Calculated properties

When CCHCHCO adsorbed on Rh(211) is calculated with r²SCAN+rVV10//rev-vdW-DF2 (remark: the same calculation in rev-vdW-DF2 missed its lab check; the slab's lower magnetic state isn't used), the formation energy (against CH4(g), H2O(g) and H2(g)) is 4.39 eV.
We ran RPBE//rev-vdW-DF2 on Rh(CH2CHCH)(CO)2 on MnP-type RhSi(011), Si-terminated, in the b < a < c axis setting (remark: the same calculation in rev-vdW-DF2 missed its lab check) and found that its formation energy (against Rh(s), CH4(g), H2O(g) and H2(g)) is 6.87 eV.
We ran rev-vdW-DF2 on OH adsorbed on Cu(111) (remark: this method missed its lab check) and found that its formation energy (against H2O(g) and H2(g)) is -0.09 eV.
When the Ta(CH3O)3 adsorbate on an ε-TaN(10-11) slab with N termination is calculated with RPBE//rev-vdW-DF2 (remark: the same calculation in rev-vdW-DF2 missed its lab check), the formation energy (against Ta(s), CH4(g), H2O(g) and H2(g)) is 0.33 eV.
We ran HSE06 hybrid DFT on an O vacancy near the interface of Hf0.5Zr0.5O2/SiO2 on the (001) surface of Si (0.8 Å into the amorphous SiO2 from interface 3, the second interface of SiO2 with Hf0.5Zr0.5O2, at a site bonded to 1 Hf + 1 Si + 1 Zr, Fermi level at the VBM of Si, against O2 molecules) (remark: one site in one model; the defect moves or rebonds away from this site; not converged with the cell's size; not checked against measurements) and found that its formation energy (charge 0) is 5.20 eV.
When substitutional N at the O site in low-density amorphous InGaZnO4 (ρ = 4.75 g/cm³) (EF = EC, relative to ½N2 and ½O2, O site with neighbors Ga (1.84 Å), Ga (2.02 Å), In (2.25 Å) and Zn (2.35 Å) in the pristine host) is calculated with HISS (remark: a learned potential made the glass; not checked against measurements, and a related check on crystals missed; a single hole may be bound too weakly; one site in one model), the formation energy (charge 0) is 4.74 eV.
When a Si vacancy near the interface of SiO2 on 4H-SiC(11-20) (3.8 Å into the 4H-SiC from interface 2, at a site bonded to 4 C, Fermi level at the VBM of 4H-SiC, against Si) is calculated with r2SCAN meta-GGA (remark: one site in one model; not checked against measurements), the formation energy (charge -1) is 8.55 eV, the formation energy (charge -2) is 10.46 eV, the formation energy (charge -3) is 12.92 eV and the formation energy (charge -4) is 15.89 eV.
When O-site N in amorphous In-Zn mixed oxide ([In]:[Zn] = 1:1) (on O site, pre-defect bond distances 1.97 Å to Zn and 2.17/2.17/2.22 Å to In, EC − EF = 0, w.r.t. ½N2 and ½O2) is calculated with r2SCAN meta-GGA (remark: a learned potential made the glass; not checked against measurements, and a related check on crystals missed; one site in one model; in a larger cell the conduction band may take its electrons), the formation energy (charge +1) is 5.47 eV.
When atomic Ti adsorbed on Si-terminated C54-TiSi2(111) is calculated with r²SCAN+rVV10//rev-vdW-DF2 (remark: the same calculation in rev-vdW-DF2 missed its lab check), the formation energy (against Ti(s)) is -0.38 eV.
We ran RPBE//rev-vdW-DF2 on WCp adsorbed on W(110) (remark: the same calculation in rev-vdW-DF2 missed its lab check) and found that its formation energy (against W(s), CH4(g) and H2(g)) is 5.95 eV.
When cyclo[C(CH3)(SiH2)CHCHCHCH] adsorbed on Sc/Si-terminated ScSi(010) (axes c < a < b) is calculated with RPBE//rev-vdW-DF2 (remark: the same calculation in rev-vdW-DF2 missed its lab check; the program warned about an electronic state), the formation energy (against CH4(g), SiH4(g) and H2(g)) is 6.86 eV.
We ran DD-PBE0 on O_i defect in amorphous Ga-Zn oxide, cation ratio Ga:Zn = 1:1 (at a site where it rests at charge 0 as a peroxide ion, with O bonded to Zn at 2.02 Å, Ga at 2.04 Å, Zn at 2.25 Å, and O bonded to Zn at 1.99 Å, Zn at 2.02 Å, Fermi level at the conduction band minimum, against ½O2) (remark: a learned potential made the glass; not checked against measurements, and a related check on crystals missed; a single hole may be bound too weakly; one site in one model) and found that its formation energy (charge -1) is -0.60 eV.